First-principles data

gallium mononitride (GaN), (10-10)-oriented surface, 11.2 Å film
functional: SCAN
calculated lowest direct bandgap: 1.733 eV
expt.: bulk GaN (hexagonal, P63mc): band gap = 3.44 eV (298 K)

B3 aluminum monophosphide, neutral vacancy on the aluminum sublattice, 32-atom cell
functional: HSE03
calculated widest DOS gap near the Fermi level EF: 1.070 eV
calculated gap between the highest occupied and lowest unoccupied levels: 0.556 eV
maximum local spin moment: 0.282 μ_B
expt.: undoped AlP (zinc blende, F-43m): band gap = 2.43 eV (298 K)